| crystal | symmetry | system | method | calculated smallest direct gap [eV] |
|---|---|---|---|---|
| C2Cl16Si6 | P-1, No. 2 | 3 GPa | HSE06+D3 | 5.861 |
| C12H4F4Br2O2 | P-1, No. 2 | - | r²SCAN+D3(BJ) | 1.491 |